AlH2(acac) adsorbed on Ru(0001), acac: acetylacetonate; detailed balance with unit sticking on RPBE//rev-vdW-DF2 (remark: the same calculation in rev-vdW-DF2 missed its lab check on binding energies); log10(kd/s⁻¹) for desorption at 200 °C: -4.2; log10(kd/s⁻¹) for desorption at 300 °C: -0.4; log10(kd/s⁻¹) for desorption at 400 °C: 2.3